reaction Ru(cymene)(chd)* → Ru(cyclo[CH2CHCHCHCHCH])(cymene)* + H* on Ru(0001) precovered with 5.0 O per nm², 1.59 nm² cell, chd: 1,3-cyclohexadiene, cymene: p-cymene | harmonic transition-state theory on optB88-vdW//rev-vdW-DF2 (remark: the same calculation in rev-vdW-DF2 missed its lab check on clean surfaces' barriers; any barrier to entering the layer is left out; may be too fast, as any rise to the separated fragments isn't counted) | log10 of the reaction probability per collision from the gas (300 °C, if the layer doesn't block it): 0.0